Computed values

optB88-vdW on rev-vdW-DF2 geometries gives an ordered monolayer of the alcohol C8H18O (R-OH → RO* + ½ H2, R = octyl) on clean RuAl(110) (remark: this kind of calculation missed its lab check; r2SCAN+rVV10's magnetism here may be an artefact) a packing density with the lowest energy per molecule (out of 3.19, 3.99 and 5.32) of 3.99 molecules/nm².
PBE0-D3(BJ) on r²SCAN+rVV10 geometries gives the reaction Sr-O + NH3 → Sr-NH2 + H-O of one molecule with one Sr-O bond in amorphous SrTiO3 network (at one 2.5 Å bond picked as typical, with the attacked Sr bonded to 8 O, and the leaving O to 1 Ti and 4 Sr at angles of 87°, 95°, 104° and 105° to the bond) (remark: the same calculation in r2SCAN+rVV10 missed its lab check on reaction energies; a learned potential made the glass; other bonds change too; the search is unsure in glasses with a metal; the attacked bond doesn't fully break) a reaction energy (from the free gas and the empty glass, negative if favourable) of 0.94 eV.
r²SCAN predicts that In at the Mo(110)/Ru(0001) coincidence interface (substituting on the most compressed Mo site, one solute atom per 1.05 nm², matched at 15:16 surface cells, rotated by 24.7°, Ru strained by 3% and 0.9%) (remark: not checked against measurements; an idealized interface, with no sites tried inside the Ru) has a segregation energy from a substitutional site in bulk Mo (negative if bound) of -0.25 eV.
r²SCAN+rVV10 predicts that the reaction Si-C + CH3OH → Si-OCH3 + H-C of one molecule with one Si-C bond in hydrogenated amorphous SiC with 42 atomic percent hydrogen (simulated as Si40C44H60) (at one 1.89 Å bond picked for a low product, with the attacked Si bonded to 4 C, and the leaving C to 1 H and 3 Si at angles of 84°, 113° and 116° to the bond) (remark: this method missed its lab check on reaction energies; the glass is a bond-switching model) has a reaction energy (from the free gas and the empty glass, negative if favourable) of -1.73 eV.
r²SCAN with HSE06 band edges gives Co on Al's site in Al7BN8 (Cm) (an ordered alloy, on the 4b site with 4 N neighbours at a mean 1.90 Å) (remark: such peaks were too low in GaN; this method missed its lab check on levels) an emission peak if radiative (electron capture at charge 0) of 2.14 eV.
r²SCAN predicts that B on O's site in B-Nb2O5 (C2/c) (on the 8f site with 2 Nb neighbours at a mean 1.94 Å) (remark: a lower state may be missing) has a unpaired electrons (charge +5) of 0.0, a unpaired electrons (charge +4) of 1 and a local moment on the B atom (charge +4, in its PAW sphere) of 0.00 μB.
r²SCAN gives the recoil ejection of Cl from the surface of hydroxylated monoclinic HfO2(001), with 7.6 bridging OH per nm², then modified (added HCl: 0.9 per nm²) (kick along the outward normal to the Cl atom, which has 1 Cl-Hf bond to the surface and is outermost, 1.06 nm² cell at 0 K) a length of its Cl-Hf bond to the surface (before the kick) of 2.62 Å, a Bader charge of the kicked Cl (before the kick) of -0.74 e and a mean Bader charge of the Hf bonded to it (before the kick) of 2.63 e.
r²SCAN on r²SCAN+rVV10 geometries gives a surface O atom (bonded to H and 3 Zn; level with the adsorbate-free surface's top heavy atom) beside reacted HCOOH (split into CHO2 (on Zn) and H (on O)) on clean wurtzite ZnO(10-10) (coverage 0.75 per nm²) (remark: other products may be lower) a Bader charge of O (ground state) of -1.30 e and a Bader charge of O (with the core hole, counting its charge) of -1.00 e.
r²SCAN predicts that a freestanding 0.97 nm (010) film of HfSi2 (Cmcm) (6 atomic layers, both faces Si-terminated and cut 2.10 Å above the next Hf layer) (remark: not checked against measurements) has an excess energy over the bulk crystal (0 K, surplus atoms referred to diamond Si) of 0.426 eV/atom and an excess energy per nominal surface area (0 K, surplus atoms referred to diamond Si) of 2.05 J/m².
ωB97M-V/SMD//B3LYP-D4 gives the aqueous cleavage of the Si-N bond of SiF3-NHSiF3 (a cluster model of silicon nitride) by HF2⁻ (3 further explicit waters, etchant at 1 mol/L, associative path) (remark: this method missed its lab check; a structure keeps a stray imaginary mode) a Gibbs energy of the fourth intermediate relative to the separated reactants (adduct, 25 °C) of -51.8 kJ/mol.
binary-encounter-Bethe (BEB) theory on G0W0 levels//ωB97X-D3(BJ) gives gaseous SiClBr3 (name: tribromochlorosilane) (remark: not checked against measurements) a total electron-impact ionization cross section at 12 eV of 0.396 Å², a total electron-impact ionization cross section at 15 eV of 3.14 Å², a total electron-impact ionization cross section at 20 eV of 7.96 Å², a total electron-impact ionization cross section at 30 eV of 13.9 Å², a total electron-impact ionization cross section at 50 eV of 18.0 Å² and a total electron-impact ionization cross section at 70 eV of 18.3 Å².
r²SCAN+rVV10 predicts that the band of the symmetric Si-C stretch of CH3 bonded to Si (one mode per cell) at the reacting site after the step SiMe3(NMe2) → SiMe3* + NMe2* on Mo(110) with 0.5 ML O in threefold hollows, (2×1) (1.1 nm² cell) (remark: such values missed their lab check in r2SCAN+rVV10; the product may have lower forms) has a harmonic wavenumber of 626 cm-1 and a harmonic wavenumber with D in place of H of 559 cm-1.
rev-vdW-DF2 gives an ordered monolayer of the aminosilane C10H17NSi (O-H* + R-SiMe2(NMe2) → O-SiMe2R* + HNMe2, R = phenyl) on Si(111), with one OH on each top Si atom (2.23 molecules per nm², 2 per cell) a mean number of bonds to the surface of 1 per molecule and a mean bond length from the molecule's Si to the surface's O of 1.67 Å.
rev-vdW-DF2 predicts that the band of the Si-Al stretch of Al bonded to two Al, C, N and Si (one mode per cell) at the reacting site after the step SiMe3* → SiMe2* + Me* (earlier: SiMe3(NMe2) dissociates at its bond to NMe2) on pristine Al(111) (1.1 nm² cell) (remark: the product may have lower forms) has a mean length of the stretching bonds of 2.510 Å.
r²SCAN with HSE06 band edges + a hydrogenic model with r²SCAN's band mass predicts that a Li interstitial defect (Li_i) in GaAl3P4 (P-43m) (an ordered alloy, in the growth that favours it most, with chemical potentials relative to the elements of -0.9 eV for Li) (remark: a lower state may be missing; not checked against measurements) has a formation energy with Fermi level at valence band top (charge 0) of 1.37 eV.
r²SCAN+rVV10 predicts that the band of the symmetric Ru-C stretch of CH bonded to two C and Ru (one mode per cell) at the reacting site before the step O-Ru(C5H5)* + H2O + H2O → O-Ru(OH)* + CpH + H2O (earlier: RuCp2 binds at O-H and loses Cp as CpH) on α-cristobalite SiO2(101) surface with 4.9 single silanol groups per nm² (1.6 nm² cell) (remark: such values missed their lab check in r2SCAN+rVV10; less sure, as it couples to atoms that were held) has a harmonic wavenumber of 433 cm-1 and a harmonic wavenumber with D in place of H of 408 cm-1.
RPBE//r²SCAN+rVV10 predicts that the etch step (*O)Si(OH)3 + H2O(g) → *OH + Si(OH)4(g) (H2O breaking the last Si-O back bond; once the site has reacted with 2 H2O) on amorphous Si2N2O with 1.7 NH2, 3.4 OH and 3.4 NH per nm² (at the Si that starts bonded to O at 1.62, O at 1.63, O at 1.63 and O at 1.68 Å, whose 1.68 Å bond breaks, 1.18 nm² cell) (remark: r2SCAN+rVV10 missed its lab check on barriers; a higher saddle may lie on the way; its edge-sharing tetrahedra may be unusually reactive; one patch of a glass that a learned potential made; one site of one small amorphous model; the surface is metastable, as it has a lower form) has an activation barrier (from the adsorbed state) of 1.29 eV and a transition-state energy (relative to the separated reactants) of 1.18 eV.
r²SCAN with semicore states gives an O atom (bonded to 4 In at 2.07 to 2.60 Å) in amorphous In2O3 (defect-free, quenched sample 5) (remark: such values missed their lab check; a learned potential made the glass) a quadrupole coupling C_Q of ¹⁷O of -2.33 MHz.
PBEsol + non-self-consistent spin-orbit coupling on rescaled r²SCAN geometries gives a free-standing 1.18 nm thick (001) film of W2N (I41/amd) (18 atomic layers, both faces W-terminated and cut 0.14 Å above the next N layer, 300 K, current along the less conductive in-plane <100> axis) (remark: not checked against measurements) a ballistic conductance per width (Fermi level shifted by -0.2 eV) of 8.41 G₀/nm, a ballistic conductance per width (Fermi level shifted by -0.1 eV) of 8.17 G₀/nm, a ballistic conductance per width (Fermi level shifted by +0.1 eV) of 7.20 G₀/nm and a ballistic conductance per width (Fermi level shifted by +0.2 eV) of 7.64 G₀/nm.
harmonic transition-state theory on optB88-vdW//rev-vdW-DF2 predicts that the elementary step MoI4* + H* → MoI3* + HI* on hexagonal MoSi2(10-11) with Si termination (remark: the same calculation in rev-vdW-DF2 missed its lab check on barriers; the surface itself rearranges; the path's real top is probably higher; only an estimate, as no saddle converged; further bonds break past the saddle) has a log10 of the forward rate constant in s⁻¹ (200 °C, per site at unit coverages) of 2.7, a log10 of the forward rate constant in s⁻¹ (300 °C, per site at unit coverages) of 4.7, a log10 of the forward rate constant in s⁻¹ (400 °C, per site at unit coverages) of 6.1 and a log10 of the backward rate constant in s⁻¹ (300 °C, per site at unit coverages) of 11.8.
PBEsol predicts that MgF2 (P42/mnm) (rutile-type structure, in shear on (110) along [001], other stresses relaxed) (remark: the same calculation in r2SCAN missed its lab check) has an ideal shear strength (first peak of the true stress) of 9.82 GPa.
PBEsol on r²SCAN geometries gives Zr on Ta's site in amorphous Ta50N32O18 (mean over sites) (remark: not checked against measurements; a learned potential made the glass) a substitution energy (against bulk Zr and bulk Ta) of -0.69 eV.
r²SCAN ΔSCF predicts that the N-Nb pair (NSe–NbW) in 2H-WSe2 (2H polytype, at the measured lattice, charge 0, atom: Nb with 1 N at 2.02 Å and 5 Se at 2.58 to 2.62 Å, part of the defect) (remark: such values missed their lab check, which had only other elements) has a core-level Nb 3d binding-energy shift (relative to Nb on W's site at charge -1) of 0.53 eV, an initial-state part of the Nb 3d shift (relative to Nb on W's site at charge -1) of 0.56 eV and a final-state (screening) part of the Nb 3d shift (relative to Nb on W's site at charge -1) of -0.03 eV.
LDA on r²SCAN+rVV10 geometries predicts that a freestanding anatase-phase (I41/amd) TiO2 nanosheet with (101) faces and 6 cation layers (2×1 cell, bare, doped with 1 Al for Ti and 1 interstitial H per 39 Å² cell, dopants in the middle layers) (remark: not checked against measurements) has a solution energy (taking up corundum and H2O and giving off rutile TiO2) of 0.009 eV per Al and a magnitude of the change on doping in the vacuum-level step of 0.02 eV.